DFT results

compound & space group & functional & result \\
\hline
Na-doped CuI (10^18 cm⁻³) grown at 250 °C with an anion share of 0.9 & - & HSE (33% exact exchange) with PBEsol spin-orbit shift & acceptor ionisation energy 0.150 eV \\
rhombohedral B2CaO6Ti & R-3 & r2SCAN & high-frequency dielectric constant ε_∞ (r2SCAN) 3.80 \\
rhombohedral Cd3Cl10Hg2 & R-3m & r2SCAN+rVV10 & mass density 3.79 g/cm^3; energy of cohesion 2.32 eV atom⁻¹ \\
Ni2OsIr2 & C2/m & r2SCAN & mass density 18.02 g/cm^3; energy of cohesion 6.29 eV atom⁻¹; Fermi-level density of states 0.93 per eV per atom \\